First-principles data

PET-OMat-S (machine-learned potential) gives ZrNi4Sb (space group F-43m, #216) (+1.2% biaxial strain parallel to (001)) a volume of 14.0 Å³/atom.
mBEEF gives CeAuGe (space group P6_3mc, #186) (remark: doubtful: the average over energy may be far from the value at the Fermi level itself, and can even change the other way) a density of states within about 0.2 eV of the Fermi level of 0.683 states/eV per atom.
DFT-HSE06 gives Y3ScO6 (space group R3) (+0.8% uniaxial strain along [0001]) a mean electron effective mass of 0.61 m_e.
HISS gives CrPt9Cu2 (space group P4/mmm, #123) a computed band gap of 0.00 eV.